DFT results

hybrid DFT (HSE06) run on wurtzite-type GaN substituted with magnesium on 12.5% of the cation sites and compensating nitrogen vacancies on 4.17% of the nitrogen sites, stress-free, one quasi-random Ga42Mg6N46 cell, single domain (remark: not checked against measurements) finished: e33 = 1.00 C m⁻², e31 = -0.46 C m⁻², e15 = -0.32 C m⁻², effective thin-film piezoelectric coefficient e31,f = -0.75 C m⁻²
DFT (LDA) run on wurtzite-structure AlN, (0001) film at -3% biaxial strain, single domain (remark: not checked against measurements) finished: e33 = 1.14 C m⁻², e31 = -0.83 C m⁻², e15 = -0.58 C m⁻², effective thin-film piezoelectric coefficient e31,f = -1.12 C m⁻²
DFT-PBEsol run on ZnO:Se (wurtzite, 2.08% of anion sites substituted), stress-free, Zn48O47Se cell, single domain (remark: not checked against measurements; the gap is narrow, which makes responses unsure) finished: e33 = 1.23 C m⁻², e31 = -0.63 C m⁻², e15 = -0.49 C m⁻², effective thin-film piezoelectric coefficient e31,f = -1.25 C m⁻²
hybrid DFT (HSE06) run on polar orthorhombic (Pca21) HfO2 with Sc on 6.25% of the cation sites, compensating vacancies on 1.56% of the O sites and uncompensated vacancies on 3.12% of the O sites, stress-free, one quasi-random Hf30Sc2O61 cell, single domain, axis 1 the long one and 3 along the polarization as counted from fluorite (remark: not checked against measurements) finished: e33 = -1.36 C m⁻², e31 = -1.60 C m⁻², e32 = -1.25 C m⁻², e15 = -0.28 C m⁻², e24 = 0.50 C m⁻²
r²SCAN+rVV10 run on wurtzite-structure GaN, (0001) film at +2% biaxial strain, single domain (remark: not checked against measurements) finished: e33 = 1.02 C m⁻², e31 = -0.25 C m⁻², e15 = -0.21 C m⁻², effective thin-film piezoelectric coefficient e31,f = -0.50 C m⁻²
DFT-PBEsol run on wurtzite AlN with 16.7% B on the cation sublattice, (0001) film at +2% biaxial strain, one quasi-random Al40B8N48 cell, single domain (remark: not checked against measurements) finished: e33 = 1.97 C m⁻², e31 = -0.44 C m⁻², e15 = 0.04 C m⁻², effective thin-film piezoelectric coefficient e31,f = -1.14 C m⁻²
DFT (LDA) run on HfO2 (polar orthorhombic Pca2₁) doped with Ca on 3.12% of the cation sublattice and charge-balanced by vacancies on 1.56% of O sites, (111) film at -2% biaxial strain, one quasi-random Hf31CaO63 cell, single domain, axis 1 the long one and 3 along the polarization as counted from fluorite (remark: not checked against measurements) finished: e33 = -1.82 C m⁻², e31 = -0.83 C m⁻², e32 = -1.50 C m⁻², e15 = -0.05 C m⁻², e24 = 0.69 C m⁻²
DFT (r2SCAN) run on wurtzite AlN co-doped with Ca (4.17% of cation sites) and Ge (4.17% of cation sites), stress-free, one quasi-random Al44Ca2Ge2N48 cell, single domain (remark: not checked against measurements) finished: e33 = 1.43 C m⁻², e31 = -0.56 C m⁻², e15 = -0.33 C m⁻², effective thin-film piezoelectric coefficient e31,f = -0.98 C m⁻²
DFT-PBEsol run on wurtzite Al0.67Sc0.33N with 12.5% La on the cation sublattice, stress-free, one quasi-random Al26Sc16La6N48 cell, single domain (remark: not checked against measurements) finished: e33 = 2.35 C m⁻², e31 = -0.74 C m⁻², e15 = -0.41 C m⁻², effective thin-film piezoelectric coefficient e31,f = -2.19 C m⁻²
DFT (LDA) run on wurtzite AlN co-doped with Ca (4.17% of cation sites) and V (2.08% of cation sites), stress-free, one quasi-random Al45Ca2VN48 cell, single domain (remark: not checked against measurements) finished: e33 = 1.69 C m⁻², e31 = -0.64 C m⁻², e15 = -0.36 C m⁻², effective thin-film piezoelectric coefficient e31,f = -1.25 C m⁻²
DFT-PBEsol run on polar o-phase of ZrO2 (Pca2₁), (001) film at +1% biaxial strain, single domain, axis 1 the long one and 3 along the polarization as counted from fluorite (remark: not checked against measurements) finished: e33 = -1.88 C m⁻², e31 = -2.13 C m⁻², e32 = -1.91 C m⁻², e15 = -0.40 C m⁻², e24 = 0.71 C m⁻²
r²SCAN+rVV10 run on Hf0.5Zr0.5O2 (polar orthorhombic Pca2₁) doped with Al on 6.25% of the cation sublattice and charge-balanced by vacancies on 1.56% of O sites, (111) film at +1% biaxial strain, one quasi-random Hf15Zr15Al2O63 cell, single domain, axis 1 the long one and 3 along the polarization as counted from fluorite (remark: not checked against measurements) finished: e33 = -1.24 C m⁻², e31 = -1.99 C m⁻², e32 = -1.74 C m⁻², e15 = -0.33 C m⁻², e24 = 0.94 C m⁻²
DFT-PBEsol run on wurtzite AlN co-doped with Ca (16.7% of cation sites) and Si (16.7% of cation sites), (0001) film at -2% biaxial strain, one quasi-random Al32Ca8Si8N48 cell, single domain (remark: not checked against measurements; functionals disagree widely) finished: e33 = 0.81 C m⁻²
DFT-PBEsol run on polar orthorhombic (Pca21) ZrO2 with Si on 6.25% of the cation sites, with the dopants filling adjacent cation planes in turn, normal to the polar phase's b axis, stress-free, Zr30Si2O64 cell, single domain, axis 1 the long one and 3 along the polarization as counted from fluorite (remark: not checked against measurements) finished: e33 = -2.09 C m⁻², e31 = -1.67 C m⁻², e32 = -1.77 C m⁻², e15 = -0.23 C m⁻², e24 = 0.93 C m⁻²
DFT (r2SCAN) run on wurtzite ZnO with 33.3% Be on the cation sublattice, stress-free, one quasi-random Zn32Be16O48 cell, single domain (remark: not checked against measurements) finished: e33 = 0.82 C m⁻², e31 = -0.54 C m⁻², e15 = -0.37 C m⁻², effective thin-film piezoelectric coefficient e31,f = -0.90 C m⁻²
DFT-PBEsol run on wurtzite ZnO with 25% Be on the cation sublattice, (0001) film at -2% biaxial strain, one quasi-random Zn36Be12O48 cell, single domain (remark: not checked against measurements; linear only in small strains) finished: e33 = 0.66 C m⁻², e31 = -0.78 C m⁻², e15 = -0.53 C m⁻², effective thin-film piezoelectric coefficient e31,f = -1.06 C m⁻²
DFT-PBEsol run on HfO2 (polar orthorhombic Pca2₁) doped with Mg on 3.12% of the cation sublattice and charge-balanced by vacancies on 1.56% of O sites, (001) film at +2% biaxial strain, one quasi-random Hf31MgO63 cell, single domain, axis 1 the long one and 3 along the polarization as counted from fluorite (remark: not checked against measurements) finished: e33 = -1.87 C m⁻², e31 = -2.76 C m⁻², e32 = -1.74 C m⁻², e15 = -0.55 C m⁻², e24 = 0.45 C m⁻²
hybrid DFT (HSE06) run on wurtzite Al0.75Sc0.25N with substitutional Mg (2.08% of cations) and substitutional O (2.08% of anions), stress-free, one quasi-random Al35Sc12MgN47O cell, single domain (remark: not checked against measurements) finished: e33 = 2.32 C m⁻², e31 = -0.73 C m⁻², e15 = -0.28 C m⁻², effective thin-film piezoelectric coefficient e31,f = -1.99 C m⁻²
r²SCAN+rVV10 run on O-deficient orthorhombic Pca2_1 ZrO2 with uncompensated vacancies on 3.12% of the O sites, (001) film at +2% biaxial strain, Zr32O62 cell, single domain, axis 1 the long one and 3 along the polarization as counted from fluorite (remark: not checked against measurements) finished: e33 = -2.62 C m⁻², e31 = -2.63 C m⁻², e32 = -2.12 C m⁻², e15 = -0.49 C m⁻², e24 = 0.56 C m⁻²
hybrid DFT (HSE06) run on polar orthorhombic (space group No. 29) Hf0.5Zr0.5O2 co-substituted with Ga (6.25% of cation sites) and Sc (6.25% of cation sites) plus compensating O-site vacancies (3.12% of O sites), stress-free, one quasi-random Hf14Zr14Ga2Sc2O62 cell, single domain, axis 1 the long one and 3 along the polarization as counted from fluorite (remark: not checked against measurements; the polar phase is strongly distorted; a more distorted form of the stress-free polar phase is lower) finished: e33 = -1.42 C m⁻², e31 = -1.83 C m⁻², e32 = -1.53 C m⁻², e15 = -0.24 C m⁻², e24 = 0.50 C m⁻²
r²SCAN+rVV10 run on wurtzite GaN with Er on 41.7% of the cation sites, stress-free, one quasi-random Ga28Er20N48 cell, single domain (remark: not checked against measurements) finished: e33 = 1.94 C m⁻², e31 = -0.61 C m⁻², e15 = -0.32 C m⁻², effective thin-film piezoelectric coefficient e31,f = -1.83 C m⁻²
DFT (LDA) run on wurtzite ZnO with Cd on 4.17% of the cation sites, stress-free, one quasi-random Zn46Cd2O48 cell, single domain (remark: not checked against measurements) finished: e33 = 1.33 C m⁻², e31 = -0.69 C m⁻², e15 = -0.54 C m⁻², effective thin-film piezoelectric coefficient e31,f = -1.40 C m⁻²
DFT (LDA) run on (Mg, Hf)-codoped wurtzite AlN (12.5% and 12.5% of cation sites, respectively) with alternating doped and undoped basal planes, stress-free, Al36Mg6Hf6N48 cell, single domain (remark: not checked against measurements) finished: e33 = 1.92 C m⁻², e31 = -0.65 C m⁻², e15 = -0.39 C m⁻², effective thin-film piezoelectric coefficient e31,f = -1.51 C m⁻²
r²SCAN+rVV10 run on wurtzite GaN with 8.33% In on the cation sublattice, (0001) film at -2% biaxial strain, one quasi-random Ga44In4N48 cell, single domain (remark: not checked against measurements) finished: e33 = 0.63 C m⁻², e31 = -0.65 C m⁻², e15 = -0.44 C m⁻², effective thin-film piezoelectric coefficient e31,f = -0.82 C m⁻²